We ran BEEF-vdW on TiTaSi$_4$ in F222, orthorhombic and found that its formation energy is -0.5 eV per atom.

When KTaO3 in Pm-3m (+1.2% shear strain between [110] and [001]) is calculated with r2SCAN, the energy relative to the unstrained cell is 0.616 meV/atom and the shear stress is 1.292 GPa.

We ran r2SCAN on HfTiB$_4$ in P6/mmm, hexagonal and found that its volume is 9 Å³ per atom.

We ran WC on TaPd$_2$ in I4/mmm, tetragonal and found that its density of states within about 0.2 eV of the Fermi level is 0.542 states/eV per atom and its mean Fermi velocity is 3.921 10⁵ m/s.

When LaAu$_3$Cu$_2$ in P6/mmm, hexagonal is calculated with LDA (remark: doubtful: it includes the strain energy of another functional's geometry), the formation energy is -0.3 eV per atom.

We ran PBEsol on LiBa4AgC2O10 in I-42m (remark: doubtful) and found that its hole mass (harmonic mean over directions) is 1.922 m_e.

When La$_2$NiZnB in P4/mmm, tetragonal is calculated with HSEsol+SOC, the calculated band gap is 0.0 eV.

When orthorhombic CsPbBr$_3$ is calculated with HSE06 (remark: without LO-TO splitting), the highest zone-center phonon is 146 cm⁻¹.